## BiSbOSe2 (space group Cmc21)
hybrid DFT (HSE06) results
remark: doubtful: it includes the strain energy of another functional's geometry
mixing energy relative to Bi2OSe2 and Sb2OSe2 in the Cmc21 structure: 17.37 meV/atom